First-principles data

We ran r2SCAN on a neutral B vacancy in HfB2 (P-3m1) (54-atom cell) and found that its density of states within about 0.4 eV of the Fermi level is 0.121 states/eV per atom.
When the neutral iridium self-interstitial (Irᵢ) in fcc Ir (cell size N_atoms = 27) is calculated with PBEsol, the density of states within about 0.4 eV of the Fermi level is 0.908 states/eV per atom.
When a neutral silicon-on-palladium antisite defect (SiPd) in PdPtSi (I4̄m2) (cell size N_atoms = 24) is calculated with PBEsol, the density of states within about 0.4 eV of the Fermi level is 0.424 states/eV per atom.
We ran PBE on iron at the nickel position (FeNi) in CoNi₂Si₆ (P3̄m1) (25% Fe-doped) and found that its density of states within about 0.4 eV of the Fermi level is 0.272 states/eV per atom.
We ran r2SCAN+rVV10 on phosphorus at the selenium position (PSe) (site 3 of 5) in Pt₃Se₅Te (P3m1) (20% P-doped) (remark: doubtful: the average over energy may be far from the value at the Fermi level itself, and can even change the other way) and found that its density of states within about 0.4 eV of the Fermi level is 0.270 states/eV per atom.
We ran r2SCAN on iron at the ruthenium position (FeRu) in CoNiRu₂ (Pmmm) (12.5% Fe-doped) and found that its density of states within about 0.4 eV of the Fermi level is 1.131 states/eV per atom, its spin polarisation near the Fermi level is -4.38 %, its net spin moment of the cell is 12.67 μB and its largest spin moment on one atom is 3.115 μB.
When S₂SnTa (P6₃/mmc) is calculated with r2SCAN, the density of states within about 0.4 eV of the Fermi level is 0.293 states/eV per atom.
When B₂MgSi₂ (P2₁/c) is calculated with PBEsol, the density of states within about 0.4 eV of the Fermi level is 0.286 states/eV per atom.
We ran PBE on Ta3Mn3Sn2 (P-6m2) and found that its density of states within about 0.4 eV of the Fermi level is 0.880 states/eV per atom, its spin polarisation near the Fermi level is -3.44 % and its largest spin moment on one atom is 1.768 μB.
When Pd2As (P31m) is calculated with revTPSS, the density of states within about 0.4 eV of the Fermi level is 0.518 states/eV per atom.
When tin at the germanium position (SnGe) (site 1 of 4) in Ge₄MoNb (Pmc2₁) (12.5% Sn-doped) is calculated with LDA (VWN), the density of states within about 0.4 eV of the Fermi level is 0.399 states/eV per atom.
We ran PBE+D3(BJ) on lanthanum at the calcium position (LaCa) in 6R-CaSi₂ (R3̄m) (1 out of 8) and found that its density of states within about 0.4 eV of the Fermi level is 0.242 states/eV per atom.
We ran r2SCAN+rVV10 on AgCo₃ (Pm3̄m) and found that its density of states within about 0.4 eV of the Fermi level is 0.754 states/eV per atom, its spin polarisation near the Fermi level is -67.28 % and its largest spin moment on one atom is 1.955 μB.
We ran PBE+D3(BJ) on InTe-II and found that its density of states within about 0.4 eV of the Fermi level is 0.424 states/eV per atom.
When Nb substituting for Sn (3-fold site) in Sn2CGe (R3m) (1 in 14) is calculated with PBEsol, the density of states within about 0.4 eV of the Fermi level is 0.337 states/eV per atom.
When B₂CoNi (Amm2) is calculated with PBEsol, the density of states within about 0.4 eV of the Fermi level is 0.473 states/eV per atom.